First-principles data

Li<sub>2</sub>CdOCl<sub>2</sub> [Cmc2<sub>1</sub>, no. 36] by DFT-r2SCAN -> algebraically smallest principal piezoelectric strain constant under a polar-axis field -15.4 pC/N, k²_max (thickness-shear mode) 17.5 %, maximum effective transverse piezoelectric coefficient e<sub>31</sub>,f 0.72 C/m², highest thin-film figure of merit for energy harvesting (e31,f²/ε) 7.9 GPa
Li<sub>2</sub>HgBr<sub>4</sub> [Pmn2<sub>1</sub>, no. 31] by DFT-PBEsol -> algebraically smallest principal piezoelectric strain constant under a polar-axis field -20.9 pC/N, k²_max (thickness-shear mode) 11.0 %, maximum effective transverse piezoelectric coefficient e<sub>31</sub>,f 0.28 C/m², highest thin-film figure of merit for energy harvesting (e31,f²/ε) 1.2 GPa
NaHoTi<sub>2</sub>O<sub>6</sub> [Pmn2<sub>1</sub>, no. 31] by DFT-PBEsol -> algebraically smallest principal piezoelectric strain constant under a polar-axis field -2.7 pC/N, k²_max (thickness-shear mode) 44.5 %, maximum effective transverse piezoelectric coefficient e<sub>31</sub>,f 6.58 C/m², highest thin-film figure of merit for energy harvesting (e31,f²/ε) 49.2 GPa
NaDyTi2O6 [R3] by DFT-PBEsol -> algebraically smallest principal piezoelectric strain constant under a polar-axis field -0.4 pC/N, k²_max (thickness-shear mode) 43.1 %, maximum effective transverse piezoelectric coefficient e<sub>31</sub>,f 4.00 C/m², highest thin-film figure of merit for energy harvesting (e31,f²/ε) 25.0 GPa